a-Al2O3 (7.2 OH/nm²), reaction [C2H5O]* + Mo(NtBu)2(NMe2)2 → NMe2* + [C2H5O]Mo(NtBu)2(NMe2) (Mo(NtBu)2(NMe2)2 = bis(tert-butylimido)bis(dimethylamido)molybdenum) at a full inhibitor layer of ethanol (bound by EtOH + OH* → C2H5O* + H2O; 5.4 per nm²), 1.11 nm² surface unit cell | HSE06-D3(BJ)//r2SCAN+rVV10 (remark: not checked against measurements; in the adsorbed product the ligand only bridges to the surface; one patch of a glass that a learned potential made; the slab has a lower form) | reaction energy (from the separated reactants to the adsorbed products): 0.80 eV
formation of Mo* and I* from MoI* on the Mo(110) surface with O preadsorbed at an areal density of 8.0 nm⁻², 1.12 nm² surface supercell | RPBE//rev-vdW-DF2 (remark: this method puts whole depositions too far uphill; the layer rearranges into a higher form than its reference, and a lower one may exist) | reaction energy (each species adsorbed separately): 0.54 eV
dimer-reconstructed Si(100)-(2×1) surface with each dimer atom capped by one H, etch step (*O)2(*SiH)SiH + H(g) → (*O)2SiH2 + *SiH• (H• breaking the Si-Si dimer bond; O inserted in two of its back bonds), surface unit cell of 1.18 nm² | ωB97M-V//r2SCAN+rVV10 (remark: not checked against measurements) | reaction energy (from the separated reactants to the product): -1.46 eV
amorphous SiO2 with 4.1 OH per nm², reaction C4H12NOSi* + H* → C4H13NOSi at a full inhibitor layer of bis(dimethylamino)dimethylsilane (bound by SiMe2(NMe2)2 + H* → SiC4H12N* + C2H7N; 2.1 per nm²), 1.45 nm² cell | rev-vdW-DF2//r2SCAN+rVV10 (remark: r2SCAN+rVV10 missed its lab check on layers' densities and losses; one patch of a glass that a learned potential made; the adsorbed product is no minimum; the slab has a lower form) | reaction energy (to the adsorbed products): 1.65 eV | desorption energy of the gaseous product: 0.49 eV
CHOH* ⟶ HCO* + H* at the Si-terminated (011) facet of IrSi (lattice constants b < a < c) | rev-vdW-DF2 (remark: not checked against measurements) | reaction energy (each species adsorbed separately): -0.71 eV
*HCO → *CH + *O on the Ni/Si-terminated NiSi(111) facet | RPBE//rev-vdW-DF2 (remark: not checked against measurements) | reaction energy (each species adsorbed separately): -0.87 eV
reaction SiI4* → SiI3* + I* on Si-terminated ZrSi2(021) (axes c < a < b) | r2SCAN+rVV10//rev-vdW-DF2 (remark: not checked against measurements) | reaction energy (each species adsorbed separately): -1.39 eV
bare TiN(100) surface, reaction APTES → C9H22NO3Si* + H* (by N-H scission, with the H going to the surface's N; APTES = (3-aminopropyl)triethoxysilane), 1.16 nm² surface unit cell | rev-vdW-DF2//r2SCAN+rVV10 (remark: not checked against measurements; the product is barely a minimum) | reaction energy (from the separated reactants to the adsorbed products): -1.11 eV
the reaction CHCHCCHCHC* → CCHCHCCHC* + H* on Ru(10-11) | r2SCAN+rVV10//rev-vdW-DF2 (remark: not checked against measurements) | reaction energy (each species adsorbed separately): -0.61 eV
clean Cu(111), reaction HfCl4 → HfCl3* + Cl* at a full inhibitor layer of hexafluoroacetylacetone (enol) (bound by Hhfac → C5HO2F6* + ½ H2; 2.7 per nm²), 1.48 nm² surface unit cell | optB88-vdW//r2SCAN+rVV10 (remark: not checked against measurements; the inhibitors move aside, over an unknown barrier) | reaction energy (from the separated reactants to the adsorbed products): -1.40 eV
amorphous HfO2, reaction Hf-O + H2 → Hf-H + H-O of one molecule with one Hf-O bond, at one 1.92 Å bond picked for a low transition state, with the attacked Hf bonded to 7 O, and the leaving O to 2 Hf at an angle of 113° to the bond | PBE0-D3(BJ) on r2SCAN+rVV10 geometries (remark: the same calculation in r2SCAN+rVV10 missed its lab check on reaction energies; a learned potential made the glass; other bonds change too; the search is unsure in glasses with a metal; the attacked bond doesn't fully break) | reaction energy (from the free gas and the empty glass, negative if favourable): 0.11 eV
reaction Rh(C2H4)2(acac)* + O* → Rh(CH3C(O)CHC(CH2)O)(C2H4)2* + OH* on Rh(211), acac: acetylacetonate | rev-vdW-DF2 (remark: this method puts whole depositions too far uphill) | reaction energy (each species adsorbed separately): -1.46 eV